PBE gives a rhombohedral Ga4AlP2As3(11-20) slab in R3m (7.8 Å slab) (remark: doubtful: it includes the strain energy of another functional's geometry) a surface energy per unit area of 0.64 J m-2.
PET-OMat-S (machine-learned potential) predicts that a 2D sheet of VCrBr6 has an enthalpy of formation of -1.01 eV per atom.
LDA predicts that L10 FeNi (remark: doubtful: it includes the strain energy of another functional's geometry) has a ΔH_mix from the Fm-3m end members Fe and Ni of 28.65 meV atom⁻¹.
HSE06@PBE predicts that a trigonal BeZn2S2Se(11-20) slab in P3m1 (5.6 Å slab) has a calculated minimum vertical band gap of 3.363 eV.
PBE predicts that a CsCl-type cesium iodide(110) slab (9.9 Å slab) has an E_vac − E_CBM of 1.63 eV. In experiments on CsI (Pm-3m), the electron affinity is 0.1 eV.
PBE predicts that orthorhombic CuSn4 in Ccce has a mean density of states in a window of roughly ±0.4 eV centred on E_F of 0.427 states/eV per atom.
PBEsol gives Ge substituting for Ga in Ga in Cmce (1 in 32) an energy of substitution of 0.21 eV.
rev-vdW-DF2 gives a B(Ge) center in rhombohedral GeSb2Te4 (GST124) in R3m (on 1 of 4 sublattice sites) an energy of substitution of 2.30 eV.
PBE predicts that a P(N) center (next to 6 Hf) in cubic Hf3InN4 in Pm-3m (on 1 of 16 sublattice sites) has a lattice parameter a of 4.660 Å, a mean dopant-site bond length (CN = 6) of 2.472 Å and a ΔV/V (per-atom volumes) of 3.503 %.
LDA predicts that a sheet of Fe4Se3S (remark: doubtful: the cell and its end members may not have kept one structure) has an alloy formation energy referenced to the corresponding FeS and FeSe sheets of -4.941 meV atom⁻¹.
PBE gives the (11-20) surface of FePd in R-3m (5.4 Å film) a mean density of states in a window of roughly ±0.2 eV centred on E_F of 0.879 states/eV per atom.
PBEsol predicts that a neutral V(N) center (site 3 of 4) in rhombohedral Ge2SiN4 in R3m (supercell of 28 atoms) has a calculated widest DOS gap near the Fermi level E_F of 0.926 eV and a calculated electronic gap between occupied and empty levels of 0.000 eV.